Calculated properties

Cl-transfer step from adsorbed AlH₂Cl to the Ir(111) surface, AlH₂Cl* → AlH₂* + Cl*
functional: harmonic transition-state theory on RPBE//rev-vdW-DF2
remark: the barrier may be far too high, as the path may not begin at the reactant's lowest pose
log10 of the reaction probability per collision from the gas (300 °C): 0.0

reaction Rh(acac)(cod)* → Rh(acac)* + cod* on Rh(111) precovered with 2.5 CH3 per nm², 1.57 nm² cell, acac: acetylacetonate, cod: 1,5-cyclooctadiene
functional: harmonic transition-state theory on rev-vdW-DF2
remark: this method missed its lab check on clean surfaces' barriers; the search may have missed a lower arrangement of the layer; DFT didn't follow the whole path; may be too fast, as any rise to the separated fragments isn't counted
log10 of the reaction probability per collision from the gas (300 °C, if the layer doesn't block it): 0.0

the reaction Ru(EtCp)(dmpd)* → Ru(dmpd)* + (EtCp)* on Ru(0001) precovered with 5.0 H per nm², 1.59 nm² cell, dmpd: 2,4-dimethylpentadienyl
functional: harmonic transition-state theory on rev-vdW-DF2
remark: this method missed its lab check on clean surfaces' barriers; the search may have missed a lower arrangement of the layer; any barrier to entering the layer is left out; DFT didn't follow the whole path; the saddle is mainly another motion than the bond's breaking; may be too fast, as any rise to the separated fragments isn't counted
log10 of the reaction probability per collision from the gas (300 °C, if the layer doesn't block it): -0.8

loss of one H atom from adsorbed SiH₄ to the Mo(110) surface, leaving SiH₃* and H*, at a (CH₃)₃CN precoverage of 2.9 per nm², A = 1.75 nm²
functional: harmonic transition-state theory on optB88-vdW//rev-vdW-DF2
remark: the same calculation in rev-vdW-DF2 missed its lab check on clean surfaces' barriers
log10 of the reaction probability per collision from the gas (300 °C, if the layer doesn't block it): 0.0